First-principles data

Task: estimate the transition-state theory on r2SCAN+rVV10 result for the reaction [C7H17NO2Si]H* + Hf(NMe2)4 → [C7H17NO2Si]Hf(NMe2)3* + HNMe2 (Hf(NMe2)4 = tetrakis(dimethylamido)hafnium) at a full inhibitor layer of (3-aminopropyl)triethoxysilane (bound by APTES + H* → SiC7H18NO2* + C2H6O; 1.4 per nm²), less one molecule per cell, on non-crystalline SiO$_2$ with 4.1 surface OH groups per square nanometer (A = 1.45 nm², P = 10 Pa) (remark: not checked against measurements; one patch of a glass that a learned potential made; other bonds change too; the slab has a lower form; with estimated vibrations).
Answer: log10 of the net rate per site in s⁻¹ at 150 °C, ignoring competing reactions -2.0, log10 of the net rate per site in s⁻¹ at 250 °C, ignoring competing reactions -2.7 and log10 of the net rate per site in s⁻¹ at 350 °C, ignoring competing reactions -3.1